First-principles data

Within DFT (r2SCAN), trigonal ZnBeSe$_2$ in #156 is found to have a B/G of 1.83, a longitudinal sound velocity v$_L$ of 5.03 km s⁻¹, a shear-wave speed c$_s$ of 2.83 km s⁻¹, an average sound velocity of 3.14 km s⁻¹, a Debye temperature of 345 K and a minimum lattice contribution to the thermal conductivity of 0.81 W m⁻¹ K⁻¹.
tetragonal AgIrF$_6$ in #119 was studied in DFT (r2SCAN), where its shortest Ir–F bond length equals 1.84 angstrom and its shortest Ag–F bond length equals 2.70 angstrom.
Cs3Na2Br5 in Immm was studied in r2SCAN+rVV10, where its calculated VBM–CBM gap equals 4.78 eV.
NH4B6PO10(OH)4·H2O in P-1 was studied in r2SCAN+rVV10, where its formation energy per atom equals -1.86 eV atom⁻¹.
LaAu3Sn2 in Immm was studied in DFT (r2SCAN), where its L* value equals 83, its colour parameter a* equals 1, its color parameter b* equals 7 and its C*$_{ab}$ equals 7.
Within DFT (r2SCAN), orthorhombic SrAu$_{10}$In in #47 is found to have a reflectance at 450 nm of 51 %, a reflectance at 550 nm of 58 %, a reflectance at 633 nm of 64 % and a reflectance at 650 nm of 64 %.
orthorhombic KCeF$_5$ in #71 was studied in DFT (r2SCAN), where its average K Bader charge equals 0.92 e, its average Ce Bader charge equals 2.64 e and its average F Bader charge equals -0.71 e.
orthorhombic Ba$_2$As$_2$S$_5$ in #29 was studied in r2SCAN+rVV10 shifted to the HSE06 gap, where its index of refraction for a-polarized light (589 nm) equals 3.17, its real part of the refractive index for E ∥ b at 589 nm equals 2.94 and its real part of the refractive index for E ∥ c at 589 nm equals 2.80.
monoclinic SrIn$_2$Si$_2$O$_8$ in #14 was studied in DFT (r2SCAN), where its average Sr Bader charge equals 1.71 e, its average In Bader charge equals 1.98 e, its average Si Bader charge equals 3.31 e and its average O Bader charge equals -1.54 e.
Within DFT (r2SCAN), Ti2TaZn in P4/mmm is found to have a Re(ε) at 633 nm of 0.94 and an optical dielectric constant (imaginary part, 633 nm) of 19.
orthorhombic Ti$_3$NbIr$_2$ in #65 was studied in DFT (r2SCAN), where its L* value equals 84, its colour parameter a* equals 0.00, its color parameter b* equals 7 and its C*$_{ab}$ equals 7.
Within DFT (r2SCAN), tetragonal Ti$_2$FeGa in #123 is found to have a principal component of the electric field gradient at the titanium site of -0.03 ×10²¹ V/m², a principal component of the electric field gradient at the iron site of 0.93 ×10²¹ V/m², an EFG asymmetry parameter η at the Fe site of 0.00, a principal component of the electric field gradient at the gallium site of -3.31 ×10²¹ V/m², an EFG asymmetry parameter η at the Ga site of 0.00 and an unsigned quadrupole coupling constant (QCC) of Ga of 13.7 MHz.